DFT results

Q: What does GFN1-xTB (tight binding) give for graphite (C) in P63/mmc (-4.5% uniaxial strain along [11-20])?
A: The energy relative to the unstrained cell is 61.96 meV/atom and the uniaxial stress, positive in tension is -53.13 GPa.

Q: What does PBEsol give for Si2GeSn in P-4m2 (under biaxial strain of -1.5% in the (001) plane)?
A: The shear modulus (Hill average) is 46.27 GPa, the Young's modulus (Hill average) is 115.3 GPa, the elastic constant C11 is 147.1 GPa, the elastic constant C12 is 27.47 GPa, the elastic constant C13 is 51.33 GPa and the elastic constant C33 is 128.0 GPa.

Q: What does SevenNet-l3i5 (machine-learned potential) give for TaWMo2 in F-43m (remark: without LO-TO splitting)?
A: The highest zone-center phonon frequency is 160 cm⁻¹.

Task: estimate the AM05 result for ReO3-type scandium trifluoride (remark: doubtful).
Answer: mean electron effective mass 1.60 electron masses

Q: What does PET-OMAD-S (machine-learned potential) give for Pt2Ga3 in P-3m1?
A: The bulk modulus is 139 GPa.

Task: estimate the GW (G0W0 from PBE) result for AlBN2 in R3m.
Answer: theoretical smallest direct gap 5.502 eV

Task: estimate the PBEsol result for YRh3C in Pm-3m.
Answer: longitudinal speed of sound in a polycrystal 5.911 km/s, transverse speed of sound in a polycrystal 3.016 km/s and elastic Debye temperature 417.4 K

Task: estimate the PBE result for NiAs-type SnCu (uniaxial [0001] strain of +1%).
Answer: density of states within about 0.2 eV of the Fermi level 0.331 states/eV per atom and mean Fermi velocity 11.49 10⁵ m/s

Q: What does PBEsol give for Al3P2As in P3m1?
A: The volume is 21.3 Å³ per atom.

Q: What does r2SCAN+D3(BJ) give for B3 beryllium sulphide?
A: The theoretical smallest direct gap is 6.207 eV.

Q: What does PBEsol give for InCu2Sn in P-6m2?
A: The density of states within about 0.2 eV of the Fermi level is 0.333 states/eV per atom, the mean Fermi velocity is 10.83 10⁵ m/s, the shear modulus (Hill average) is 33.57 GPa, the Young's modulus (Hill average) is 89.83 GPa, the elastic constant C11 is 122.1 GPa and the elastic constant C12 is 86.71 GPa.

Measurements on unstrained Ta2C (P-3m1) find a resistivity of 49 μΩ cm (293 K).
Task: estimate the r2SCAN result for alpha-tantalum hemicarbide (uniaxial [0001] strain of +2%).
Answer: resistivity at 300 K 15.8 μΩ cm